Computed values

crystal & symmetry & functional & net magnetic moment μ [Bohr magnetons per atom] \\
\hline
rhombohedral CsNdTe2 (cesium neodymium telluride) & No. 166 & PBE & 0.75 \\